First-principles data

| formula | space group | case | functional | remark | result |
|---|---|---|---|---|---|
| cubic diamond (carbon) | - | Mg-vacancy complex (Mg_{C}–V_{C}), charge +1, spin 3/2, about C2h symmetry, nucleus: Mg with 6 C at 2.09 to 2.10 Å, part of the defect, 2.1 Å from the atom with the most spin | DD-PBE0 on HSE06 geometries | a state with opposed spins is lower; the ground state is unsure | quadrupole coupling eQVzz/h of ²⁵Mg -26.0 MHz; net spin on the atom (in its Voronoi cell) 0.155 electrons |
| polar orthorhombic hafnium oxide | No. 29 | Mg–Si defect pair (Mg_{Hf}–Si_{Hf}), charge -1, spin 1/2, about C1 symmetry, nucleus: Mg with 6 O at 2.03 to 2.40 Å, part of the defect, 2.84 Å from the atom with the most spin | DD-PBE0 on HSE06 geometries | this charge is never the stable one; the electron may be partly the host's own | quadrupole coupling eQVzz/h of ²⁵Mg -6.04 MHz; net spin on the atom (in its Voronoi cell) 0.000 electrons |
| B1 magnesium oxide | - | substitutional S impurity at the O site, charge +1, spin 1/2, about D2h symmetry, nucleus: Mg with 5 O at 1.94 to 2.14 Å and 1 S at 2.32 Å, 2.32 Å from the atom with the most spin, mean of 4 alike | HSE06 | - | quadrupole coupling eQVzz/h of ²⁵Mg -5.33 MHz; field-gradient asymmetry η 0.16; net spin on the atom (in its Voronoi cell) 0.011 electrons; net s spin on the atom (in its PAW sphere) -0.001 electrons; net p spin on the atom (in its PAW sphere) 0.001 electrons; net d spin on the atom (in its PAW sphere) 0.002 electrons |
| alpha-alumina | - | Hf–Mg defect pair (Hf_{Al}–Mg_{Al}), charge +1, spin 1/2, about C1 symmetry, nucleus: Mg with 6 O at 1.89 to 2.36 Å, part of the defect, 2.36 Å from the atom with the most spin | PBEsol on HSE06 geometries | - | quadrupole coupling eQVzz/h of ²⁵Mg 9.26 MHz; net spin on the atom (in its Voronoi cell) 0.005 electrons |
| c-boron nitride | - | Mg–vacancy defect pair (Mg_{B}–V_{N}), charge -1, spin 1/2, about Cs symmetry, nucleus: Mg with 3 N at 1.93 to 1.95 Å, part of the defect, 2.28 Å from the atom with the most spin | PBEsol on HSE06 geometries | - | quadrupole coupling eQVzz/h of ²⁵Mg -10.9 MHz; net spin on the atom (in its Voronoi cell) 0.082 electrons |
| wurtzite aluminum nitride | - | Ca–Mg defect pair (Ca_{Al}–Mg_{Al}), charge -1, spin 1/2, about Cs symmetry, nucleus: Mg with 4 N at 2.00 to 2.08 Å, part of the defect, 2.08 Å from the atom with the most spin | PBEsol on HSE06 geometries | - | quadrupole coupling eQVzz/h of ²⁵Mg 9.73 MHz; net spin on the atom (in its Voronoi cell) 0.002 electrons |
| 4H-silicon carbide | - | Mg–C defect pair (Mg_{Si}–C_{i}), 4H polytype, charge +1, spin 1/2, on the quasi-cubic site of Si, about Cs symmetry, nucleus: Mg with 5 C at 1.89 to 2.11 Å and 3 Si at 2.32 to 2.55 Å, part of the defect, 1.91 Å from the atom with the most spin | HSE06 | - | quadrupole coupling eQVzz/h of ²⁵Mg -26.4 MHz; field-gradient asymmetry η 0.53; net spin on the atom (in its Voronoi cell) 0.022 electrons; net s spin on the atom (in its PAW sphere) 0.002 electrons; net p spin on the atom (in its PAW sphere) 0.007 electrons; net d spin on the atom (in its PAW sphere) 0.008 electrons |
| beta-silicon nitride | - | C–Mg defect pair (C_{N}–Mg_{Si}), charge 0, spin 1/2, on the N site with 3 Si at a mean 1.73 Å, about C1 symmetry, nucleus: Mg with 3 N at 1.90 to 1.92 Å and 1 C at 2.27 Å, part of the defect, 2.27 Å from the atom with the most spin | HSE06 | - | quadrupole coupling eQVzz/h of ²⁵Mg 23.9 MHz; field-gradient asymmetry η 0.31; net spin on the atom (in its Voronoi cell) 0.054 electrons; net s spin on the atom (in its PAW sphere) 0.002 electrons; net p spin on the atom (in its PAW sphere) 0.010 electrons; net d spin on the atom (in its PAW sphere) 0.006 electrons |
| tetragonal strontium titanate | - | F–Mg defect pair (F_{O}–Mg_{Ti}), charge 0, spin 1/2, on the O site with 4 Sr and 2 Ti at a mean 2.49 Å, about C1 symmetry, nucleus: Mg with 5 O at 1.99 to 2.04 Å and 1 F at 2.02 Å, part of the defect, 2.04 Å from the atom with the most spin | PBEsol on HSE06 geometries | this charge is never the stable one; some of the distortion may be the host's own | quadrupole coupling eQVzz/h of ²⁵Mg 4.18 MHz; net spin on the atom (in its Voronoi cell) -0.003 electrons |
| zinc-blende InP | F-43m | Mg on In's site next to P on In's site, charge 0, spin 1/2, about C1 symmetry, nucleus: Mg with 4 P at 2.50 to 2.64 Å, part of the defect, 4.78 Å from the atom with the most spin | r2SCAN on HSE06 geometries | - | quadrupole coupling eQVzz/h of ²⁵Mg 4.88 MHz; net spin on the atom (in its Voronoi cell) 0.001 electrons |
| wurtzite gallium nitride | - | As–Mg defect pair (As_{N}–Mg_{Ga}), charge 0, spin 1/2, about C3v symmetry, nucleus: Mg with 4 N at 1.99 to 2.46 Å and 1 As at 2.52 Å, part of the defect, 2.52 Å from the atom with the most spin | HSE06 | - | quadrupole coupling eQVzz/h of ²⁵Mg 21.8 MHz; field-gradient asymmetry η 0.00; net spin on the atom (in its Voronoi cell) 0.057 electrons; net s spin on the atom (in its PAW sphere) -0.002 electrons; net p spin on the atom (in its PAW sphere) 0.006 electrons; net d spin on the atom (in its PAW sphere) 0.007 electrons |